- VIr₂Zn in #123: r2SCAN calculated band gap 0.0 eV
- Na₂MgSnCl₆ in #146: evGW0@r2SCAN calculated band gap 5.9 eV
- CrPt₆Ga in #123: OFR2 (remark: doubtful: it includes the strain energy of another functional's geometry) energy of formation -0.3 eV per atom
- MnS2 in P-3m1, +3.6% biaxial strain in the (0001) plane: r2SCAN+rVV10 density of states within about 0.2 eV of the Fermi level 0.178 states/eV per atom, mean Fermi velocity 3.542 10⁵ m/s, spin polarisation near the Fermi level 89.70 %, largest spin moment on one atom 3.330 μB, energy relative to the unstrained cell 19.79 meV/atom, mean in-plane stress, positive in tension 4.587 GPa [experiment: unstrained MnS2 (Pa-3): ordered moment = 5 μB (for Mn, 4.2 K)]
- Li₂CdSiS₂Se₂ in #5: PBEsol volume 22 Å³ per atom
- NbCo₈ in #139: SevenNet-l3i5 (machine-learned potential) lowest optical phonon at the zone centre (negative if imaginary) 115.1 cm⁻¹
- silica in #182, uniaxially strained by -0.8% along [0001]: HSE06 lattice constant a 5.107 Å, lattice constant c 8.484 Å, density 2.082 g/cm³, mean distance to the nearest neighbour 1.601 Å, shortest distance from O to its first shell of neighbours 1.596 Å, longest distance from O to its first shell of neighbours 1.607 Å [experiment: unstrained SiO2 (hexagonal): density = 2650 kg/m³ (298 K); unstrained SiO2 (β-tridymite (intermediate), P6322): a = 5.01 Å]
- Zn₂In₂GaGe in #2, P1̄ ordering, 33% unlike pairs: LDA density of states within about 0.4 eV of the Fermi level 0.357 states/eV per atom